DFT results

compound; symmetry; functional; remark; enthalpy of mixing ΔH_mix with respect to pure Fd-3m carbon and Fd-3m germanium [meV atom⁻¹]
GeC3; P-4m2; PET-OMAD-S (machine-learned potential); doubtful: the cell and its end members may not have kept one structure; 798.4